First-principles data

- Sc6O in P-31m, at 1 GPa: hybrid DFT (HSE06) calculated bandgap 0.00 eV